compound	space group	method	R at λ = 450 nm [%]	R at λ = 550 nm [%]	R at λ = 633 nm [%]	R at λ = 650 nm [%]
SrSc2Ir9	R-3m	r2SCAN	62	65	65	66
cubic LaSc2O4	Fd-3m	r2SCAN	7	4	2	2
tetragonal AgCu2TeSe4	I-42m	r2SCAN+rVV10	35	44	46	46
orthorhombic BaRhIn3	Cmmm	r2SCAN	47	48	53	54
CaMgAg	C2/m	r2SCAN	75	80	79	79
Ba3Sr3Ag4	Amm2	r2SCAN	50	55	63	64
LaBi2Cu2O4Se2	I4/mmm	r2SCAN+rVV10	23	25	24	23
rhombohedral ScHf3Zr3N8	R-3m	r2SCAN	17	14	21	20
tetragonal Ir5ZnAl4	P4/mmm	r2SCAN	41	45	48	48
orthorhombic Ni2InAs	Pbcm	r2SCAN	49	54	59	59
trigonal RhPtSn2	P-3m1	r2SCAN	50	55	62	62
monoclinic NiRuP4	P2/m	r2SCAN	50	48	45	44
ScZr12Al3	P4/mmm	r2SCAN	55	58	59	59
monoclinic Y6PSe2S3	C2/m	r2SCAN	8	47	69	72
tetragonal YZr2Si2	P4/mbm	r2SCAN	44	47	50	50
cubic Pt6In2B	Fm-3m	r2SCAN	56	61	66	67
RbTe2O6	Fd-3m	r2SCAN	3	1	35	41
tetragonal PdPt9Cu2	P4/mmm	r2SCAN	68	75	76	76
monoclinic HfZrNi	Cm	r2SCAN	54	56	59	59
orthorhombic Ca2YRh	Amm2	r2SCAN+rVV10	46	52	54	56
hexagonal Sc5Ga3	P63/mcm	r2SCAN	39	49	59	59
rhombohedral Ag3Sc3TiTe8	R-3m	r2SCAN+rVV10	37	34	34	34
tetragonal YbTaRu2	P4/mmm	r2SCAN	51	53	55	54
monoclinic NbPd2Te3	P21/m	r2SCAN+rVV10	46	46	43	42
rhombohedral Mg8Ag6Zn	R-3	r2SCAN	63	70	76	77
tetragonal Ti2Ni9Pd	P4/mmm	r2SCAN	67	63	63	63
cubic Rb2UPuSe6	Fm-3m	r2SCAN+rVV10	26	22	20	20
monoclinic Ca3Pd4Si2	C2/m	r2SCAN	48	51	57	59
orthorhombic Ca2CuGe3	Pmm2	r2SCAN	48	44	39	38
monoclinic Ti3Pt7	C2/m	r2SCAN	60	59	57	57
tetragonal Au8Al	I4/mmm	r2SCAN	48	60	85	86
Mg6InSn2	Immm	r2SCAN	83	81	75	75